First-principles data

According to GGA-PBEsol, C substituting for N (C_{N}) (next to 1 Al) in AlIn3N3P (space group P3m1) (substituted fraction x = 1/12) has a density of states within about 0.4 eV of the Fermi level of 0.078 states/eV per atom.